Relaxed structures from a DFT study of these cases:
- an O vacancy with added H near the interface of amorphous La2O3 on amorphous SiO2
- an O vacancy near the interface of amorphous La2O3 on amorphous SiO2

They can include metastable forms and reference structures, such as a clean host or a free molecule. Learned potentials proposed many of the starting structures, and made any amorphous part.

A periodic cell (HLa36O123Si35, charge -1), relaxed in r2SCAN:
195
Lattice="11 0 0 0 11 0 0 0 26.0342" pbc="T T T"
O 4.547 5.758 0
Si 1.375 3.871 0.056
La 4.9 10.427 0.051
O 5.732 8.069 0.254
O 0.932 8.17 0.318
La 1.341 0.84 0.455
O 7.418 10.782 0.598
O 9.985 0.369 0.825
La 8.722 2.963 0.756
O 2.746 3.346 0.827
O 0.126 3.261 0.893
La 10.312 6.425 0.868
O 3.015 10.41 1.089
La 2.801 7.016 1.369
O 6.091 3.26 1.532
O 8.783 4.963 2.172
O 5.38 10.55 2.44
La 7.246 8.97 2.466
O 0.896 6.085 2.567
O 9.516 8.281 2.568
O 8.601 2.025 2.841
La 6.454 5.308 2.756
O 1.3 0.912 2.929
O 4.097 5.718 2.923
La 10.054 0.024 3.286
La 2.719 3.807 3.307
La 6.343 1.536 3.411
O 2.711 8.272 3.386
La 3.134 10.596 3.48
O 6.388 7.475 4.029
O 4.048 2.18 4.092
La 9.624 3.898 4.204
La 0.202 7.556 4.199
O 7.918 10.251 4.367
O 6.954 4.045 4.528
O 0.993 3.647 4.861
O 0.334 9.827 4.907
O 10.114 1.642 5.033
La 4.017 7.129 4.956
O 3.579 4.903 5.599
O 10.007 5.781 5.623
O 6.323 1.422 5.75
La 1.241 1.492 5.778
O 3.006 10.675 5.98
O 1.812 7.336 6.084
La 7.417 8.525 6.073
La 5.338 3.475 6.187
La 8.462 0.988 6.469
La 1.439 5.105 6.763
O 5.259 8.174 6.857
La 1.309 9.411 7.068
O 8.739 3.094 7.568
O 7.374 10.288 7.643
O 10.598 0.155 7.724
O 1.5 2.766 7.72
La 4.859 10.545 7.694
La 8.81 5.6 7.777
O 8.889 7.92 7.792
O 6.278 4.952 8.053
O 5.013 2.017 8.289
O 10.92 5.225 8.609
O 2.795 9.934 8.67
O 2.912 5.399 8.848
La 4.848 6.801 9.057
La 10.566 2.791 9.191
La 9.311 9.806 9.176
La 7.018 2.957 9.268
La 3.166 2.94 9.389
O 5.185 9.143 9.802
O 8.862 1.353 10.039
O 8.572 4.52 10.137
La 1.189 6.077 10.456
O 0.144 8.567 10.51
O 1.144 3.668 10.735
O 2.628 1.228 10.931
La 2.861 9.822 10.898
O 6.159 6.596 11.105
O 3.218 7.277 11.133
O 8.509 9.823 11.421
O 4.149 3.816 11.522
O 6.488 2.371 11.555
La 6.378 8.865 11.709
La 8.058 5.377 12.141
La 8.502 1.148 12.249
Si 5.374 3.178 12.398
O 4.848 10.562 12.441
La 1.984 2.601 12.596
O 10.636 6.258 12.626
La 10.297 8.761 12.665
La 4.266 6.108 12.816
O 0.004 1.447 12.987
O 6.022 4.452 13.14
O 1.576 9.722 13.072
O 8.836 3.372 13.232
O 1.933 5.093 13.17
O 4.601 2.108 13.399
O 8.191 7.645 13.374
Si 4.759 0.502 13.728
Si 0.555 5.64 13.818
O 5.693 7.717 13.901
O 9.51 10.687 14.022
Si 10.599 0.796 14.434
O 3.361 0.215 14.507
Si 2.067 10.221 14.515
O 6.136 0.369 14.612
Si 7.143 7.767 14.627
Si 9.44 3.507 14.723
O 10.759 4.49 14.653
O 0.91 6.87 14.885
O 0.888 0.131 15.202
O 9.945 2.054 15.27
O 3.466 6.354 15.377
O 2.497 8.909 15.377
O 7.348 9.177 15.423
O 8.281 4.13 15.671
O 7.452 6.597 15.701
Si 2.196 7.371 15.737
Si 6.731 10.575 15.926
O 5.614 4.807 16.005
Si 7.212 5.141 16.379
Si 4.234 5.42 16.549
O 7.826 0.443 16.734
O 3.12 4.308 16.932
O 5.447 10.307 16.884
O 2.066 7.332 17.354
O 0.948 2.965 17.739
O 4.493 6.466 17.754
O 7.385 5.121 17.966
Si 8.12 1.358 18.068
O 7.143 2.605 18.1
O 9.698 1.722 18.151
Si 2.404 3.521 18.156
Si 3.35 7.44 18.369
Si 5.189 9.914 18.425
O 3.346 2.272 18.533
O 3.922 8.927 18.489
Si 10.731 2.764 18.827
Si 6.615 3.966 19.007
O 6.547 9.23 19.028
H 10.099 4.05 19.106
O 4.822 0.224 19.297
O 7.857 0.458 19.395
O 2.092 4.499 19.422
Si 3.718 1.297 19.757
O 2.921 6.938 19.818
Si 7.604 10.007 19.994
O 0.377 2.205 20.232
O 9.04 9.279 20.23
O 2.392 0.502 20.252
O 7.735 3.887 20.353
Si 2.561 5.548 20.551
O 4.267 2.186 20.993
Si 1.095 1.03 21.08
O 0.329 8.261 21.187
O 0.012 10.851 21.223
O 3.849 4.913 21.266
Si 10.24 9.45 21.323
O 6.822 10.152 21.404
O 1.456 5.967 21.68
Si 4.426 3.538 21.855
Si 7.503 3.732 21.918
Si 1.322 7.504 22.221
O 2.855 8.098 22.235
O 5.925 3.756 22.368
O 1.666 1.536 22.519
O 8.067 2.301 22.506
O 8.166 4.933 22.788
O 9.533 9.383 22.767
Si 6.303 10.076 22.893
O 4.748 9.677 23.105
O 3.568 3.29 23.236
Si 3.864 8.354 23.45
O 6.386 0.518 23.624
O 0.811 7.763 23.735
O 7.157 8.992 23.74
Si 2.492 2.16 23.765
O 4.894 7.173 23.818
Si 7.584 1.614 23.887
Si 8.738 8.661 23.942
O 8.971 7.084 24.008
Si 8.302 5.611 24.239
O 8.818 0.806 24.588
O 1.387 2.952 24.683
O 0.95 10.324 24.742
O 3.375 1.277 24.804
O 3.031 8.651 24.827
O 7.019 2.666 24.947
Si 1.325 8.807 24.934
O 6.85 5.889 24.966
O 9.21 4.858 25.299
Si 5.531 6.8 25.291
O 9.171 9.252 25.385
La 4.891 3.483 25.659
O 1.367 5.449 25.908
Si 8.849 10.783 25.889

A periodic cell (HLa36O123Si35, net moment 1 μB), relaxed in r2SCAN:
195
Lattice="11 0 0 0 11 0 0 0 26.0342" pbc="T T T"
Si 1.361 3.874 0.061
La 4.882 10.42 0.07
O 5.714 8.068 0.249
O 0.924 8.176 0.331
La 1.324 0.841 0.474
O 7.395 10.809 0.583
O 9.963 0.397 0.818
La 8.699 2.969 0.765
O 2.721 3.335 0.84
O 0.105 3.262 0.88
La 10.312 6.425 0.894
O 2.993 10.404 1.096
La 2.799 7.014 1.377
O 6.113 3.254 1.542
O 8.774 4.964 2.178
O 5.368 10.54 2.44
La 7.243 8.964 2.462
O 0.894 6.075 2.582
O 9.512 8.282 2.573
O 8.598 2.025 2.841
La 6.463 5.299 2.804
O 1.288 0.916 2.926
O 4.102 5.714 2.915
La 10.045 0.026 3.289
La 2.712 3.808 3.325
La 6.348 1.508 3.432
O 2.7 8.269 3.391
La 3.119 10.596 3.488
O 6.395 7.474 4.032
O 4.069 2.195 4.086
La 9.635 3.892 4.206
La 0.203 7.561 4.21
O 7.899 10.268 4.347
O 6.973 4.021 4.561
O 0.992 3.632 4.878
O 0.331 9.833 4.915
O 10.1 1.64 5.036
La 4.013 7.134 4.957
O 3.577 4.906 5.594
O 10.018 5.779 5.621
O 6.283 1.383 5.778
La 1.217 1.483 5.807
O 3.004 10.675 5.969
O 1.817 7.341 6.094
La 7.41 8.543 6.073
La 5.322 3.462 6.188
La 8.449 1.004 6.477
La 1.436 5.105 6.763
O 5.252 8.18 6.85
La 1.311 9.414 7.071
O 8.728 3.101 7.571
O 10.59 0.17 7.714
O 1.491 2.773 7.736
O 7.377 10.297 7.652
La 4.856 10.575 7.67
La 8.803 5.606 7.756
O 8.886 7.928 7.78
O 6.267 4.959 8.051
O 5.001 2.029 8.299
O 10.911 5.235 8.604
O 2.78 10.012 8.665
O 2.904 5.402 8.846
La 4.838 6.799 9.025
La 10.555 2.81 9.199
La 9.31 9.816 9.163
La 7.006 2.971 9.266
La 3.155 2.948 9.4
O 5.163 9.149 9.781
O 8.85 1.364 10.04
O 8.576 4.531 10.126
La 1.171 6.092 10.44
O 0.141 8.577 10.503
O 1.135 3.688 10.747
La 2.854 9.841 10.882
O 2.626 1.245 10.957
O 6.14 6.593 11.091
O 3.197 7.297 11.11
O 8.506 9.833 11.415
O 4.151 3.84 11.538
O 6.506 2.434 11.575
La 6.369 8.876 11.66
La 8.042 5.374 12.115
La 8.494 1.153 12.239
Si 5.375 3.211 12.421
O 4.862 10.584 12.417
La 1.978 2.618 12.604
O 10.642 6.27 12.637
La 10.294 8.77 12.649
La 4.247 6.133 12.773
O 10.989 1.464 12.991
O 1.572 9.715 13.077
O 8.832 3.386 13.239
O 6.004 4.483 13.187
O 1.941 5.102 13.195
O 8.181 7.631 13.345
O 4.608 2.122 13.408
Si 4.757 0.512 13.708
Si 0.559 5.651 13.826
O 5.674 7.748 13.878
O 9.506 10.693 14.032
Si 10.596 0.802 14.433
O 3.366 0.213 14.494
Si 2.066 10.227 14.512
O 6.132 0.369 14.604
Si 7.129 7.778 14.578
Si 9.452 3.51 14.714
O 10.758 4.503 14.669
O 0.92 6.87 14.905
O 0.893 0.148 15.199
O 9.941 2.06 15.284
O 3.491 6.375 15.395
O 2.494 8.925 15.399
O 7.366 9.167 15.396
O 8.286 4.123 15.686
O 7.415 6.606 15.672
Si 2.203 7.386 15.745
Si 6.716 10.547 15.89
O 5.617 4.768 16.086
Si 7.214 5.154 16.318
Si 4.217 5.417 16.548
O 7.803 0.416 16.723
O 3.114 4.289 16.92
O 5.444 10.256 16.856
O 2.08 7.321 17.364
O 0.979 2.867 17.72
O 4.481 6.395 17.813
O 7.454 5.167 17.934
Si 8.198 1.24 18.057
O 9.787 1.52 18.136
O 7.331 2.596 18.127
Si 2.387 3.527 18.153
Si 3.347 7.415 18.392
Si 5.198 9.885 18.401
O 3.941 8.893 18.503
O 3.405 2.367 18.62
Si 10.759 2.641 18.803
Si 7.021 3.961 18.938
O 6.558 9.205 19.007
O 4.837 0.228 19.233
H 5.58 4.043 19.192
O 7.836 0.43 19.403
O 1.98 4.55 19.356
Si 3.76 1.29 19.77
O 2.909 6.927 19.843
Si 7.598 9.966 20.003
O 0.409 2.168 20.236
O 9.046 9.265 20.228
O 2.435 0.501 20.256
O 7.786 3.981 20.378
Si 2.507 5.526 20.531
O 4.394 2.138 21
Si 1.129 0.992 21.098
O 3.809 4.794 21.13
O 0.309 8.211 21.201
O 0.054 10.807 21.21
Si 10.246 9.423 21.33
O 6.795 10.113 21.392
O 1.462 5.936 21.71
Si 4.415 3.503 21.864
Si 7.509 3.777 21.961
Si 1.315 7.482 22.246
O 2.84 8.09 22.241
O 5.919 3.849 22.282
O 1.695 1.518 22.524
O 8.04 2.324 22.474
O 8.185 4.969 22.795
O 9.523 9.4 22.764
Si 6.285 10.076 22.891
O 4.73 9.682 23.099
O 3.578 3.276 23.235
Si 3.852 8.356 23.455
O 6.374 0.538 23.576
O 7.148 9.011 23.745
Si 2.496 2.151 23.788
O 4.889 7.176 23.806
O 0.802 7.755 23.752
Si 7.563 1.629 23.872
Si 8.73 8.684 23.949
O 8.97 7.109 24.012
Si 8.305 5.642 24.262
O 8.796 0.827 24.571
O 1.39 2.959 24.677
O 0.946 10.325 24.739
O 3.381 1.278 24.821
O 3.024 8.649 24.832
O 6.991 2.704 24.899
Si 1.317 8.809 24.948
O 6.845 5.906 24.96
O 9.21 4.872 25.306
Si 5.516 6.802 25.286
O 9.162 9.281 25.386
La 4.872 3.477 25.726
O 1.363 5.45 25.913
Si 8.829 10.81 25.885
O 4.529 5.755 26.013

A periodic cell (HLa36O123Si35, net moment 1 μB), relaxed in r2SCAN:
195
Lattice="11 0 0 0 11 0 0 0 26.0342" pbc="T T T"
Si 1.362 3.85 0.076
La 4.899 10.424 0.058
O 5.729 8.075 0.245
O 0.949 8.156 0.307
La 1.332 0.81 0.474
O 7.406 10.799 0.561
O 9.965 0.403 0.8
La 8.709 2.96 0.767
O 2.734 3.319 0.837
O 0.113 3.263 0.924
La 10.329 6.41 0.879
O 3.006 10.377 1.087
La 2.812 7.024 1.378
O 6.107 3.264 1.541
O 8.782 4.966 2.172
O 5.381 10.557 2.429
La 7.25 8.972 2.461
O 0.906 6.082 2.571
O 9.521 8.296 2.566
O 8.595 2.021 2.844
La 6.466 5.311 2.79
O 1.291 0.889 2.919
O 4.106 5.72 2.92
La 10.044 0.024 3.285
La 2.714 3.819 3.316
La 6.343 1.527 3.431
O 2.706 8.274 3.393
La 3.135 10.596 3.483
O 6.395 7.486 4.032
O 4.053 2.196 4.093
La 9.636 3.895 4.201
La 0.2 7.563 4.203
O 7.9 10.272 4.353
O 6.963 4.03 4.549
O 0.992 3.64 4.867
O 0.308 9.828 4.922
O 10.109 1.642 5.031
La 4.013 7.138 4.962
O 3.57 4.914 5.597
O 10.015 5.783 5.617
O 6.288 1.4 5.776
La 1.227 1.492 5.796
O 2.996 10.675 5.966
O 1.811 7.348 6.092
La 7.404 8.552 6.078
La 5.317 3.471 6.186
La 8.453 1.004 6.469
La 1.428 5.114 6.761
O 5.245 8.187 6.858
La 1.296 9.42 7.069
O 8.725 3.105 7.565
O 10.576 0.174 7.724
O 1.486 2.781 7.729
O 7.367 10.308 7.656
La 4.842 10.579 7.678
La 8.795 5.612 7.753
O 8.877 7.935 7.788
O 6.258 4.964 8.051
O 4.986 2.037 8.297
O 10.902 5.245 8.602
O 2.761 10.02 8.669
O 2.891 5.415 8.851
La 4.826 6.81 9.03
La 10.548 2.814 9.192
La 9.296 9.827 9.174
La 6.999 2.973 9.256
La 3.144 2.959 9.4
O 5.143 9.165 9.786
O 8.846 1.375 10.045
O 8.563 4.536 10.121
La 1.152 6.102 10.445
O 0.121 8.599 10.524
O 1.119 3.704 10.747
La 2.823 9.856 10.887
O 2.598 1.258 10.955
O 6.122 6.616 11.093
O 3.175 7.309 11.123
O 8.485 9.851 11.432
O 4.123 3.854 11.54
O 6.48 2.439 11.562
La 6.343 8.897 11.668
La 8.025 5.394 12.107
La 8.479 1.179 12.244
Si 5.356 3.225 12.412
O 4.836 10.601 12.433
La 1.963 2.637 12.607
O 10.613 6.29 12.639
La 10.266 8.792 12.668
La 4.225 6.147 12.783
O 10.958 1.529 13.027
O 1.535 9.764 13.081
O 5.993 4.501 13.162
O 1.903 5.119 13.212
O 8.787 3.408 13.263
O 4.594 2.143 13.41
O 8.152 7.633 13.36
Si 4.733 0.534 13.721
Si 0.522 5.677 13.838
O 5.639 7.779 13.881
O 9.482 10.739 14.045
O 3.336 0.248 14.503
Si 10.567 0.85 14.46
Si 2.033 10.266 14.518
O 6.099 0.393 14.629
Si 7.093 7.797 14.586
Si 9.405 3.548 14.737
O 10.708 4.545 14.691
O 0.874 6.908 14.912
O 0.865 0.186 15.215
O 9.906 2.104 15.325
O 3.423 6.381 15.389
O 2.462 8.955 15.391
O 7.36 9.194 15.384
O 8.239 4.173 15.703
O 7.337 6.635 15.699
Si 2.163 7.419 15.749
Si 6.712 10.567 15.899
O 5.541 4.778 15.986
Si 7.112 5.166 16.306
Si 4.166 5.414 16.52
O 7.799 0.458 16.711
O 3.108 4.254 16.918
O 5.463 10.243 16.883
O 2.07 7.371 17.37
O 1.162 2.627 17.709
O 4.455 6.385 17.782
O 7.238 5.153 17.929
Si 8.408 1.161 18.034
O 10.036 1.099 18.09
O 7.922 2.692 18.166
Si 2.466 3.457 18.172
Si 3.347 7.412 18.391
Si 5.244 9.862 18.431
O 3.983 8.872 18.552
Si 10.911 2.33 18.725
O 3.569 2.411 18.716
Si 8.068 4.14 18.894
H 9.434 4.658 18.996
O 6.612 9.181 19.02
O 4.931 0.212 19.27
O 1.949 4.488 19.33
O 7.884 0.422 19.369
Si 3.881 1.282 19.835
O 2.891 6.873 19.82
Si 7.654 9.965 19.994
O 0.492 2.034 20.227
O 9.099 9.252 20.21
O 2.561 0.468 20.293
O 7.482 4.013 20.407
Si 2.514 5.461 20.498
O 3.841 4.723 21.045
Si 1.225 0.893 21.12
O 4.496 2.097 21.099
O 0.309 8.093 21.189
O 0.184 10.68 21.215
Si 10.296 9.347 21.32
O 6.871 10.142 21.39
O 1.507 5.857 21.716
Si 4.406 3.494 21.909
Si 7.412 3.796 22.001
Si 1.345 7.408 22.237
O 2.865 8.032 22.219
O 7.972 2.336 22.466
O 5.856 3.886 22.468
O 1.717 1.448 22.554
O 9.561 9.354 22.747
O 8.168 4.973 22.792
Si 6.312 10.059 22.871
O 4.758 9.643 23.029
O 3.481 3.315 23.228
Si 3.879 8.329 23.425
O 6.369 0.507 23.592
O 0.837 7.718 23.738
O 7.174 8.987 23.72
Si 2.484 2.134 23.807
O 4.917 7.157 23.804
Si 7.552 1.612 23.87
Si 8.755 8.665 23.939
O 8.997 7.09 24.029
Si 8.317 5.629 24.267
O 8.805 0.81 24.536
O 1.356 2.899 24.71
O 0.965 10.304 24.724
O 3.415 1.291 24.823
O 3.052 8.647 24.798
O 6.997 2.667 24.926
Si 1.345 8.789 24.923
O 6.868 5.902 24.987
O 9.227 4.842 25.292
Si 5.535 6.8 25.292
O 9.183 9.277 25.37
La 4.883 3.483 25.71
O 1.371 5.424 25.904
Si 8.839 10.805 25.861
O 4.544 5.761 26.023

A periodic cell (HLa36O123Si35, charge -1), relaxed in r2SCAN:
195
Lattice="11 0 0 0 11 0 0 0 26.0342" pbc="T T T"
Si 1.348 3.889 0.065
La 4.888 10.432 0.054
O 5.714 8.078 0.235
O 0.919 8.185 0.33
La 1.322 0.857 0.464
O 7.406 10.783 0.62
O 9.979 0.345 0.843
La 8.7 2.972 0.762
O 2.716 3.365 0.841
O 0.1 3.263 0.891
La 10.286 6.447 0.88
O 3.003 10.442 1.091
La 2.779 7.005 1.373
O 6.07 3.256 1.548
O 8.761 4.967 2.181
O 5.366 10.533 2.449
La 7.226 8.959 2.467
O 0.869 6.083 2.578
O 9.502 8.277 2.576
O 8.59 2.023 2.84
La 6.444 5.294 2.786
O 1.281 0.917 2.942
O 4.083 5.713 2.92
La 10.038 0.016 3.294
La 2.715 3.794 3.323
La 6.338 1.515 3.423
O 2.692 8.268 3.387
La 3.12 10.595 3.482
O 6.378 7.463 4.034
O 4.048 2.167 4.089
La 9.625 3.892 4.201
La 0.19 7.55 4.214
O 7.898 10.248 4.362
O 6.955 4.022 4.55
O 0.988 3.631 4.872
O 0.317 9.823 4.924
O 10.091 1.639 5.041
La 4.003 7.127 4.955
O 3.578 4.894 5.597
O 10.002 5.769 5.625
O 6.295 1.393 5.766
La 1.216 1.472 5.789
O 3 10.656 5.971
O 1.807 7.327 6.095
La 7.409 8.516 6.072
La 5.331 3.462 6.201
La 8.443 0.987 6.481
La 1.437 5.088 6.769
O 5.248 8.165 6.848
La 1.31 9.405 7.074
O 8.722 3.083 7.586
O 7.374 10.273 7.646
O 10.595 0.162 7.723
O 1.493 2.75 7.725
La 4.856 10.542 7.681
La 8.803 5.587 7.781
O 8.887 7.908 7.784
O 6.271 4.941 8.048
O 5.016 2.007 8.302
O 10.914 5.204 8.611
O 2.782 9.994 8.668
O 2.906 5.367 8.843
La 4.838 6.772 9.043
La 10.557 2.773 9.196
La 9.319 9.791 9.165
La 7.009 2.955 9.292
La 3.155 2.906 9.399
O 5.166 9.115 9.775
O 8.849 1.338 10.04
O 8.559 4.531 10.139
La 1.188 6.053 10.454
O 0.151 8.545 10.491
O 1.138 3.645 10.741
La 2.857 9.805 10.889
O 2.626 1.21 10.954
O 6.145 6.563 11.098
O 3.212 7.259 11.099
O 8.519 9.796 11.403
O 4.168 3.799 11.517
O 6.513 2.381 11.59
La 6.38 8.846 11.668
La 8.05 5.342 12.159
La 8.505 1.107 12.25
Si 5.375 3.166 12.42
O 4.858 10.555 12.394
La 1.979 2.582 12.608
O 10.658 6.241 12.65
La 10.298 8.729 12.65
La 4.269 6.106 12.791
O 0.034 1.364 12.981
O 8.936 3.328 13.146
O 1.973 5.084 13.14
O 1.588 9.641 13.073
O 6.004 4.436 13.189
O 8.176 7.619 13.343
O 4.594 2.082 13.399
Si 4.761 0.47 13.698
Si 0.6 5.609 13.815
O 5.672 7.757 13.848
O 9.514 10.633 14.024
Si 10.617 0.731 14.431
O 3.369 0.163 14.478
Si 2.084 10.156 14.509
O 6.143 0.325 14.573
O 10.835 4.416 14.621
Si 7.118 7.753 14.587
Si 9.495 3.461 14.655
O 0.978 6.8 14.908
O 0.901 0.06 15.2
O 9.957 2.008 15.243
O 3.562 6.321 15.416
O 2.544 8.856 15.377
O 7.352 9.14 15.412
O 8.293 4.125 15.508
O 7.362 6.548 15.628
Si 2.261 7.318 15.752
Si 6.743 10.549 15.895
O 5.674 4.702 16.2
Si 7.291 5.096 16.355
Si 4.269 5.365 16.609
O 7.837 0.445 16.665
O 5.474 10.297 16.872
O 3.099 4.294 16.95
O 2.107 7.278 17.363
O 0.857 3.006 17.738
O 7.787 5.174 17.865
O 4.506 6.375 17.856
Si 8.333 1.256 18.001
O 7.819 2.762 18.059
O 9.958 1.231 18.154
Si 2.3 3.558 18.167
Si 3.37 7.41 18.395
O 3.933 8.902 18.441
Si 5.178 9.916 18.408
O 3.294 2.36 18.602
Si 10.594 2.635 18.776
Si 8.602 4.113 18.94
O 6.503 9.227 19.073
O 4.758 0.241 19.233
O 7.754 0.474 19.309
O 1.994 4.592 19.388
H 9.37 5.286 19.513
Si 3.686 1.313 19.759
O 2.927 6.973 19.861
Si 7.568 10.05 19.992
O 0.373 2.259 20.221
O 9.012 9.342 20.238
O 2.373 0.525 20.278
O 7.739 3.799 20.37
Si 2.528 5.568 20.546
O 4.329 2.181 20.973
Si 1.063 1.077 21.076
O 3.842 4.853 21.152
O 0.302 8.284 21.194
O 10.992 10.887 21.236
Si 10.221 9.486 21.324
O 6.806 10.249 21.411
O 1.474 5.989 21.718
Si 4.416 3.527 21.854
Si 7.511 3.713 21.926
Si 1.301 7.536 22.229
O 2.822 8.155 22.24
O 5.921 3.793 22.317
O 1.644 1.578 22.518
O 8.037 2.279 22.531
O 8.171 4.912 22.796
O 9.522 9.41 22.774
Si 6.287 10.097 22.895
O 4.733 9.699 23.103
O 3.555 3.313 23.226
Si 3.838 8.384 23.451
O 6.368 0.511 23.684
O 0.793 7.784 23.747
O 7.138 8.984 23.704
Si 2.469 2.188 23.766
O 4.856 7.187 23.806
Si 7.561 1.615 23.922
Si 8.719 8.666 23.929
O 8.958 7.089 23.986
Si 8.287 5.621 24.234
O 8.804 0.828 24.628
O 1.373 2.988 24.684
O 3.355 1.31 24.803
O 3.016 8.678 24.835
O 0.929 10.342 24.755
O 6.823 5.905 24.934
Si 1.308 8.826 24.945
O 6.989 2.685 24.958
O 9.181 4.881 25.317
Si 5.506 6.81 25.273
O 9.134 9.251 25.382
La 4.862 3.488 25.687
O 1.337 5.466 25.922
Si 8.835 10.779 25.908
O 4.525 5.767 26.02

A periodic cell (HLa36O123Si35, net moment 1 μB), relaxed in r2SCAN:
195
Lattice="11 0 0 0 11 0 0 0 26.0342" pbc="T T T"
Si 1.361 3.885 0.068
La 4.889 10.44 0.059
O 5.736 8.085 0.251
O 0.948 8.192 0.329
La 1.323 0.848 0.456
O 7.389 10.851 0.571
O 9.953 0.444 0.799
La 8.698 2.977 0.772
O 2.728 3.349 0.835
O 0.111 3.271 0.894
La 10.316 6.441 0.892
O 2.999 10.424 1.081
La 2.8 7.03 1.385
O 6.104 3.278 1.539
O 8.777 4.981 2.183
O 5.368 10.559 2.429
La 7.242 8.985 2.456
O 0.894 6.095 2.584
O 9.514 8.303 2.565
La 6.46 5.322 2.797
O 1.282 0.919 2.908
O 8.587 2.04 2.851
O 4.098 5.727 2.924
La 10.043 0.044 3.28
La 2.703 3.825 3.32
La 6.335 1.531 3.425
O 2.701 8.29 3.392
La 3.116 10.614 3.48
O 6.389 7.499 4.025
O 4.049 2.204 4.086
La 9.625 3.908 4.21
La 0.192 7.577 4.209
O 7.896 10.283 4.346
O 6.957 4.045 4.557
O 0.984 3.649 4.874
O 0.32 9.849 4.908
O 10.101 1.651 5.032
La 4.004 7.148 4.96
O 3.562 4.921 5.599
O 10.008 5.795 5.623
O 6.279 1.407 5.769
La 1.216 1.5 5.803
O 2.994 10.689 5.966
O 1.805 7.357 6.092
La 7.395 8.56 6.068
La 5.309 3.477 6.184
La 8.442 1.016 6.465
La 1.421 5.122 6.764
O 5.238 8.193 6.851
La 1.293 9.43 7.065
O 8.716 3.116 7.564
O 7.359 10.315 7.648
O 10.572 0.18 7.713
O 1.476 2.788 7.734
La 4.837 10.583 7.675
La 8.788 5.622 7.755
O 8.869 7.943 7.775
O 6.25 4.97 8.051
O 4.981 2.041 8.296
O 10.894 5.249 8.605
O 2.757 10.025 8.665
O 2.884 5.415 8.852
La 4.817 6.808 9.027
La 10.539 2.824 9.194
La 9.287 9.831 9.159
La 6.989 2.983 9.256
La 3.137 2.958 9.401
O 5.138 9.158 9.778
O 8.835 1.377 10.036
O 8.555 4.543 10.124
La 1.151 6.103 10.446
O 0.114 8.59 10.503
O 1.111 3.703 10.75
La 2.811 9.85 10.882
O 2.596 1.257 10.956
O 6.112 6.603 11.095
O 3.172 7.31 11.119
O 8.469 9.847 11.409
O 4.125 3.853 11.539
O 6.482 2.449 11.569
La 6.333 8.888 11.662
La 8.012 5.38 12.113
La 8.472 1.17 12.229
Si 5.349 3.221 12.419
O 4.808 10.584 12.421
La 1.956 2.633 12.606
La 10.253 8.778 12.644
O 10.635 6.293 12.663
La 4.221 6.143 12.786
O 10.975 1.467 12.998
O 1.518 9.72 13.076
O 8.812 3.4 13.239
O 5.977 4.489 13.193
O 1.929 5.115 13.208
O 8.146 7.625 13.336
O 4.581 2.129 13.401
Si 4.699 0.518 13.707
Si 0.55 5.665 13.848
O 5.64 7.764 13.88
O 9.462 10.708 14.019
Si 10.559 0.805 14.43
O 3.29 0.25 14.476
Si 2.019 10.227 14.509
O 6.046 0.355 14.631
Si 7.098 7.783 14.573
Si 9.432 3.525 14.714
O 10.748 4.504 14.673
O 0.919 6.863 14.949
O 0.834 0.124 15.217
O 9.907 2.067 15.278
O 3.48 6.354 15.44
O 2.498 8.926 15.37
O 7.359 9.181 15.37
O 8.274 4.152 15.686
O 7.372 6.619 15.675
Si 2.21 7.395 15.768
Si 6.657 10.523 15.894
O 5.611 4.766 16.128
Si 7.197 5.169 16.34
Si 4.218 5.414 16.604
O 7.7 0.439 16.724
O 5.413 10.14 16.865
O 3.145 4.273 17.015
O 2.104 7.392 17.388
O 1.09 2.706 17.612
O 4.488 6.416 17.848
O 9.937 1.197 17.93
O 7.481 5.212 17.945
Si 8.332 1.175 18.014
O 7.758 2.668 18.164
Si 2.387 3.473 18.204
Si 0.447 1.427 18.42
Si 3.352 7.422 18.442
Si 5.248 9.852 18.44
O 3.987 8.877 18.658
O 3.412 2.356 18.776
Si 8.179 4.069 18.872
H 9.636 4.243 18.896
O 6.637 9.203 19.016
O 4.963 0.25 19.21
O 7.944 0.424 19.387
O 1.859 4.481 19.368
O 2.838 6.861 19.841
Si 3.902 1.262 19.862
O 0.553 1.817 20.034
Si 7.679 9.971 20.004
O 9.123 9.259 20.233
O 2.68 0.374 20.448
O 7.637 4.081 20.403
Si 2.475 5.444 20.515
O 3.825 4.705 21.001
Si 1.273 0.836 21.13
O 4.58 2.115 21.067
O 0.281 8.038 21.226
O 0.251 10.616 21.307
Si 10.305 9.319 21.362
O 6.878 10.143 21.392
O 1.517 5.834 21.774
Si 4.45 3.512 21.872
Si 7.469 3.84 21.984
O 2.851 8.038 22.234
Si 1.342 7.39 22.273
O 5.899 3.958 22.387
O 1.675 1.557 22.519
O 7.985 2.366 22.46
O 8.206 5.003 22.813
O 9.544 9.346 22.774
Si 6.306 10.081 22.87
O 4.751 9.663 23.02
O 3.546 3.318 23.205
Si 3.873 8.352 23.429
O 6.363 0.539 23.57
O 7.156 9.018 23.743
Si 2.489 2.184 23.78
O 4.914 7.183 23.809
O 0.837 7.72 23.771
Si 7.544 1.644 23.858
Si 8.733 8.687 23.976
O 8.974 7.115 24.1
Si 8.307 5.643 24.295
O 8.79 0.839 24.535
O 1.382 2.977 24.68
O 0.954 10.321 24.721
O 3.386 1.309 24.799
O 3.052 8.677 24.806
O 6.984 2.701 24.908
Si 1.343 8.81 24.938
O 6.842 5.891 24.989
O 9.216 4.86 25.322
Si 5.524 6.815 25.297
O 9.161 9.313 25.399
La 4.875 3.506 25.714
O 1.362 5.462 25.921
Si 8.821 10.846 25.869
O 4.523 5.783 26.024
